First-principles data

crystal, symmetry, method, result
Ni3Pd4Cu, "C2/m, #12", r²SCAN, mean Ni Bader volume 10.9 Å3; mean Pd Bader volume 15.2 Å3; mean Cu Bader volume 10.9 Å3
Ti9Zn2Ga, "P4/mmm, #123", r²SCAN, mean Ti Bader volume 14.2 Å3; mean Zn Bader volume 21.6 Å3; mean Ga Bader volume 22.9 Å3
In3Te4, "P-43m, #215", r2SCAN+rVV10, mean In Bader volume 26.5 Å3; mean Te Bader volume 44.6 Å3
NiPS, "Pmn21, #31", r²SCAN, mean Ni Bader volume 10.3 Å3; mean P Bader volume 15.4 Å3; mean S Bader volume 17.9 Å3
TiFe2P2, P-3m1, r²SCAN, mean Ti Bader volume 9.8 Å3; mean Fe Bader volume 11.3 Å3; mean P Bader volume 17.8 Å3
SrRh2Zn2B, "P4/mmm, #123", r²SCAN, mean Sr Bader volume 18.1 Å3; mean Rh Bader volume 18.6 Å3; mean Zn Bader volume 17.3 Å3; mean B Bader volume 9.3 Å3
Sc6SbSe3, "P21/m, #11", r²SCAN, mean Sc Bader volume 15.5 Å3; mean Sb Bader volume 37.6 Å3; mean Se Bader volume 31.0 Å3
La3Y4In4, "Immm, #71", r²SCAN, mean La Bader volume 29.7 Å3; mean Y Bader volume 21.3 Å3; mean In Bader volume 45.3 Å3
Sc2Cu4Zn5, "Fmmm, #69", r²SCAN, mean Sc Bader volume 12.2 Å3; mean Cu Bader volume 16.1 Å3; mean Zn Bader volume 15.8 Å3
Rb2HfAs2S6, P-3, r2SCAN+rVV10, mean Rb Bader volume 27.4 Å3; mean Hf Bader volume 12.4 Å3; mean As Bader volume 19.7 Å3; mean S Bader volume 30.6 Å3
CuInGa5, P4/mmm, r²SCAN, mean Cu Bader volume 14.5 Å3; mean In Bader volume 21.2 Å3; mean Ga Bader volume 18.7 Å3
ordered YTe0.75S0.25, "R-3m, #166", r2SCAN+rVV10, mean Y Bader volume 16.9 Å3; mean Te Bader volume 39.7 Å3; mean S Bader volume 28.2 Å3
Sr3Mg3In8, "Immm, #71", r²SCAN, mean Sr Bader volume 21.3 Å3; mean Mg Bader volume 12.8 Å3; mean In Bader volume 35.2 Å3
C20H14N2O, "P-1, #2", r2SCAN+rVV10, mean C Bader volume 10.8 Å3; mean H Bader volume 6.7 Å3; mean O Bader volume 18.0 Å3; mean N Bader volume 12.4 Å3
Rb5Tl3O, "Cmcm, #63", r²SCAN, mean Rb Bader volume 33.5 Å3; mean Tl Bader volume 49.9 Å3; mean O Bader volume 23.6 Å3
Pd6Au2BP, "R-3, #148", r²SCAN, mean Pd Bader volume 15.6 Å3; mean Au Bader volume 19.3 Å3; mean B Bader volume 6.1 Å3; mean P Bader volume 12.8 Å3